{"compound": "As6 Bi3 Sn1", "space_group": "R3m", "system": "start: r²SCAN", "method": "G₀W₀@r2SCAN", "hot-electron lifetime at 2 eV (G0W0) [fs]": 16.0, "inelastic mean free path (IMFP) of 2 eV electrons from G₀W₀ [nm]": 9.7, "quasihole lifetime at 2 eV from one-shot GW [fs]": 8.6, "hole IMFP at 2 eV (G0W0) [nm]": 5.6, "inelastic mean free path (IMFP) of 5 eV electrons from G₀W₀ [nm]": 1.6}
{"compound": "As3 Cu2 P1 Si2", "space_group": "P2_1/m", "method": "G₀W₀@r2SCAN", "hot-electron lifetime at 2 eV (G0W0) [fs]": 6.7, "inelastic mean free path (IMFP) of 2 eV electrons from G₀W₀ [nm]": 3.0, "inelastic mean free path (IMFP) of 5 eV electrons from G₀W₀ [nm]": 1.3, "quasihole lifetime at 2 eV from one-shot GW [fs]": 8.2, "hole IMFP at 2 eV (G0W0) [nm]": 2.4}
{"compound": "Ca2 Ni1 S1", "space_group": "Cmcm", "system": "start: r²SCAN", "method": "G₀W₀@r2SCAN", "hot-electron lifetime at 2 eV (G0W0) [fs]": 4.8, "inelastic mean free path (IMFP) of 2 eV electrons from G₀W₀ [nm]": 1.8, "quasihole lifetime at 2 eV from one-shot GW [fs]": 2.1, "hole IMFP at 2 eV (G0W0) [nm]": 0.3, "inelastic mean free path (IMFP) of 5 eV electrons from G₀W₀ [nm]": 0.6}
{"compound": "Po2Te3", "space_group": "R-3m", "system": "start: r²SCAN", "method": "G₀W₀@r2SCAN", "hot-electron lifetime at 2 eV (G0W0) [fs]": 5.2, "inelastic mean free path (IMFP) of 2 eV electrons from G₀W₀ [nm]": 5.5, "quasihole lifetime at 2 eV from one-shot GW [fs]": 6.1, "hole IMFP at 2 eV (G0W0) [nm]": 8.5, "inelastic mean free path (IMFP) of 5 eV electrons from G₀W₀ [nm]": 5.9}